First-principles data

Task: estimate the HSE06 on r²SCAN geometries result for an O atom (bonded to 2 In and 1 Ga; 3.99 Å from the defect) at an O vacancy holding one H (charge +1; as H on metal; the missing O was bonded to 1 Ga and 2 Zn; nearest metals Ga at 1.8 Å, Zn at 2.1 Å, Zn at 2.8 Å, In at 3.1 Å and Ga at 3.7 Å) in amorphous InGaZnO4 of low density (4.75 g/cm³) (remark: such values missed their lab check; a learned potential made the glass).
Answer: electric quadrupole coupling constant C_Q of the O-17 nucleus 4.28 MHz